HfWTe8 [P422], under biaxial strain of -2.25% in the (001) plane by DFT-PBE → length of lattice vector a 6.457 Å, c-axis lattice parameter 7.050 Å, ρ_calc 7.814 g/cm3, mean nearest-neighbour distance 2.860 Å, shortest bond length from W to its first coordination sphere 2.849 Å, longest W bond length in the first coordination shell 2.849 Å
Rb3V2O2F7 [C2/c] by PBE+U → length of lattice vector a 6.168 Å, cell parameter along the b axis 10.64 Å, c-axis lattice parameter 15.05 Å, conventional unit cell angle β 90.70 degrees
Pb5ZrMn4O15 [Pmm2] by PBE+U → length of lattice vector a 3.898 Å, cell parameter along the b axis 19.36 Å, c-axis lattice parameter 4.375 Å
YNbO4 [P21/c], -1.5% biaxial strain in the (100) plane by DFT-PBEsol → length of lattice vector a 5.874 Å, cell parameter along the b axis 4.881 Å, c-axis lattice parameter 5.677 Å, ρ_calc 5.344 g/cm3, mean nearest-neighbour distance 1.999 Å, shortest bond length from Nb to its first coordination sphere 1.938 Å; vs experiment: unstrained YNbO4 (C2/c): density 5.52 g/cm³
Ta2O5 [Cmmm], under biaxial strain of -1% in the (100) plane by DFT-PBEsol → length of lattice vector a 3.872 Å, cell parameter along the b axis 12.89 Å, c-axis lattice parameter 3.827 Å, ρ_calc 7.684 g/cm3, mean nearest-neighbour distance 1.929 Å, shortest bond length from Ta to its first coordination sphere 1.897 Å; vs experiment: unstrained Ta2O5 (rhombic): density 8.2 g/cm³
ScPb2VO6 [P4/mmm] by DFT-PBE → length of lattice vector a 4.031 Å, c-axis lattice parameter 7.924 Å, ρ_calc 7.818 g/cm3, mean nearest-neighbour distance 2.100 Å
CdSb [Pbca], under biaxial strain of +1.5% in the (001) plane by DFT-PBE → length of lattice vector a 6.700 Å, cell parameter along the b axis 8.540 Å, c-axis lattice parameter 8.614 Å, ρ_calc 6.311 g/cm3, mean nearest-neighbour distance 2.866 Å, shortest bond length from Sb to its first coordination sphere 2.861 Å; vs experiment: CdSb (Pbca): a = 6.471 Å (286 K, on the paper's own axes); unstrained CdSb (Pbca): density 6.72 g/cm³
MgLa2O4 [I4/mmm] by DFT-r2SCAN → length of lattice vector a 3.888 Å, c-axis lattice parameter 12.52 Å, ρ_calc 6.423 g/cm3, mean nearest-neighbour distance 2.132 Å, shortest bond length from O to its first coordination sphere 1.944 Å, longest O bond length in the first coordination shell 2.328 Å
ordered Hf0.4Ti0.6N [R-3m], under biaxial strain of +2% in the (0001) plane by DFT-PBE → length of lattice vector a 3.161 Å, c-axis lattice parameter 37.16 Å, ρ_calc 8.838 g/cm3, mean nearest-neighbour distance 2.196 Å, shortest bond length from Ti to its first coordination sphere 2.166 Å, longest Ti bond length in the first coordination shell 2.202 Å
Cr8Ni12B6Sn3 [Fm-3m] by DFT-PBE → length of lattice vector a 10.83 Å
InSc2N3 [Immm], 6 GPa by DFT-PBE → length of lattice vector a 3.221 Å, cell parameter along the b axis 4.542 Å, c-axis lattice parameter 9.587 Å, ρ_calc 5.843 g/cm3, mean nearest-neighbour distance 2.227 Å, average of the 6 shortest interatomic distances from the In site 2.312 Å
S [P3121], under biaxial strain of +1.6% in the (11-20) plane by PBE+D3(BJ) → length of lattice vector a 4.359 Å, c-axis lattice parameter 4.481 Å, ρ_calc 2.204 g/cm3, mean nearest-neighbour distance 2.084 Å, shortest bond length from S to its first coordination sphere 2.084 Å, longest S bond length in the first coordination shell 2.085 Å; vs experiment: unstrained S (S8 molecular solid, Fddd): density 2.07 g/cm³ (298 K)